DFT results

(010) monoclinic CuP4 surface (P21/c, monoclinic), film 4.8 angstroms in thickness / HSE06 hybrid DFT / calculated energy gap 0.00 eV